{"formula": "In0.5Ga0.5As/In0.625Ga0.375As0.625Sb0.375 on InP(001)", "xc": "HSE06+SOC", "conduction band lineup (In0.625Ga0.375As0.625Sb0.375 measured from In0.5Ga0.5As) [eV]": 0.115, "valence band lineup (In0.5Ga0.5As measured from In0.625Ga0.375As0.625Sb0.375) [eV]": -0.476, "theoretical band gap of In0.5Ga0.5As [eV]": 0.652, "theoretical band gap of In0.625Ga0.375As0.625Sb0.375 [eV]": 0.291}
{"formula": "Si0.71875Ge0.28125/Si0.28125Ge0.71875 heterojunction on a (001) Si0.625Ge0.375 substrate", "xc": "HSE06+SOC", "conduction band lineup (Si0.28125Ge0.71875 measured from Si0.71875Ge0.28125) [eV]": 0.269, "valence band lineup (Si0.71875Ge0.28125 measured from Si0.28125Ge0.71875) [eV]": -0.417, "theoretical band gap of Si0.71875Ge0.28125 [eV]": 0.959, "theoretical band gap of Si0.28125Ge0.71875 [eV]": 0.811}